amorphous Ta43Zr43Ti14 oxide by r²SCAN (remark: a learned potential made the glass) => static dielectric constant 20.9